Calculated properties

* HP-bismuth oxide in P31c, No. 159, +1.6% biaxial strain in (10-10), no Poisson relaxation: r²SCANh+SOC calculated band gap 2.73 eV; vs observed: unstrained Bi2O3 (α, monoclinic, P21/c): band gap 2.8 eV
* Y4NO3 in Pm-3m, No. 221: TPSS formation energy -2.71 eV per atom
* ZrPd2Sn in Fm-3m: BEEF-vdW (remark: without LO-TO splitting) highest zone-center phonon 153 cm⁻¹
* barium zincate in Cmcm, No. 63: DFT (r2SCAN) longest distance from O to its first shell of neighbours 2.010 Å
* ordered Ba0.5Sr0.5Au2 in C2/m, No. 12: r²SCAN+D3(BJ)-ATM volume 26.4 Å³ per atom
* SnCuGe in F-43m: SOGGA volume 19.0 Å³ per atom
* In4PAs2Sb in I-4, No. 82: GFN1-xTB (tight binding) volume 29.1 Å³ per atom
* dizirconium silicide in I4/mcm, No. 140, lattice fixed to that of Zr2Ge: hybrid DFT (HSE06) density of states within about 0.2 eV of the Fermi level 0.396 states/eV per atom
* Ga7NP3Sb3 in R3m, No. 160, lattice fixed to that of Ga7NP3As3: DFT (LDA) density of states within about 0.4 eV of the Fermi level 0.134 states/eV per atom
* Ba8NiPt3 in R-3m, No. 166: SevenNet-0 (machine-learned potential) elastic constant C11 23.62 GPa, elastic constant C12 7.32 GPa, elastic constant C13 -0.03 GPa, elastic constant C33 -0.05 GPa, elastic constant C44 -0.04 GPa, highest zone-centre vibration of the computed cell 98.49 cm⁻¹
* Cd3ZnS3Te in Pm, No. 6: DFT (LDA) bulk modulus 62 GPa
* Ca4Pd in Pm-3m: LAK volume 38.1 Å³ per atom